First-principles data

r2SCAN with a full core hole run on amorphous InGaZnO4 of low density (5.24 g/cm³), O atom (neighbours Ga at 1.87 Å (which has 4 O), Ga at 1.91 Å (5 O), In at 2.14 Å (4 O); 3.65 Å from the defect) at an O vacancy (charge 0; the missing O was bonded to 2 In and 2 Zn; nearest metals In at 2.1 Å, In at 2.1 Å, Zn at 2.5 Å, Zn at 2.6 Å and Ga at 3.7 Å), 1 eV broadening, energy scale calibrated to ZnO's measured peak (remark: such values missed their lab check; a learned potential made the glass; includes a lasting rearrangement of the glass) finished: onset energy of the oxygen K-edge NEXAFS spectrum at the 0.25 Mb level = 532.17 eV, O K-edge XAS centroid (528–548 eV) = 538.79 eV, location of the 1st of 2 maxima in the O K-edge absorption cross-section = 535.3 eV, position of the 2nd of 2 oxygen K-edge absorption peaks = 537.1 eV